First-principles data

DFT-HSE06 predicts that Sr on the Mg site in magnesium aluminum oxide spinel (space group Fd-3m, cubic) (remark: a charge may not be stable; the host's gap may be too narrow) has a transition level above valence band (+2/+1) of 0.27 eV, a transition level below conduction band (+2/+1) of 6.91 eV, a transition level above valence band (+1/0) of 0.43 eV and a transition level below conduction band (+1/0) of 6.75 eV.

DFT-HSE06 gives oxygen interstitial defect in a-In-Ga-O, In/Ga = 1/5 (at a site where it rests at charge 0 as a peroxide ion, with O bonded to Ga at 1.86 Å, Ga at 2.35 Å, and O bonded to Ga at 2.04 Å, Ga at 2.19 Å, In at 2.32 Å) (remark: a learned potential made the glass; not checked against measurements, and a related check on crystals missed; one site in one model; includes a lasting rearrangement of the glass) a transition level above valence band (0/-2) of 1.90 eV.

DD-r²SCAN predicts that La on Hf's site next to a vacancy of O in HfO2 (space group Pca21) (in its lowest form at each charge) (remark: not checked against measurements) has a transition level above valence band (+1/0) of 4.33 eV, a pressure coefficient of the transition level's height above the valence band (+1/0) of 3 meV/GPa and a pressure coefficient of the transition level's depth below the conduction band (+1/0) of 8 meV/GPa.

DD-r²SCAN gives a defect pair of Y on the Hf site and La on the Hf site in HZO (HfZrO$_4$) (space group Pc, monoclinic) (an ordered alloy, in its lowest form at each charge) (remark: the pair may not be bound; its two charges lie on unlike sites or axes; not checked against measurements) a transition level above valence band (0/-2) of 1.47 eV, a pressure coefficient of the transition level's height above the valence band (0/-2) of 9 meV/GPa and a pressure coefficient of the transition level's depth below the conduction band (0/-2) of 4 meV/GPa.

r²SCAN+rVV10 predicts that an adatom of Cl on free-standing monolayer GeSe (puckered) (remark: such values missed their lab check) has a transition level above valence band (+1/-1) of 0.45 eV, a transition level below conduction band (+1/-1) of 1.15 eV and a transition level relative to the vacuum level (+1/-1) of -4.53 eV.

DD-r²SCAN gives a defect pair of a S-site vacancy and Al on the Zn site in zinc-blende ZnS (in its lowest form at each charge) (remark: the pair may not be bound; not checked against measurements) a transition level above valence band (+1/-1) of 2.78 eV, a pressure coefficient of the transition level's height above the valence band (+1/-1) of -35 meV/GPa and a pressure coefficient of the transition level's depth below the conduction band (+1/-1) of 97 meV/GPa.

DD-RSH-CAM predicts that Cl at an interstitial site in Zn$_7$MgSe$_8$ (space group F-43m, cubic) (an ordered alloy) (remark: a lower state may be missing; this method missed its lab check) has a transition level above valence band (+1/-1) of 1.67 eV and a transition level below conduction band (+1/-1) of 1.53 eV.

r²SCAN+rVV10 predicts that Pd adsorbed on free-standing monolayer 1T-HfSe$_2$ (remark: depends on the cell's size; the carrier is lower when delocalised; such values missed their lab check) has a transition level above valence band (+1/0) of -0.45 eV, a transition level below conduction band (+1/0) of 1.41 eV and a transition level relative to the vacuum level (+1/0) of -6.35 eV.